single-layer PbI<sub>2</sub> on a ZrN(100) electrode by r²SCAN+rVV10 (remark: the sheet didn't stay whole) → unrelaxed work of separation 1.795 J/m², spacing 2.976 Å, work function of the contact 2.232 eV, change of vacuum level on adding the sheet 2.867 eV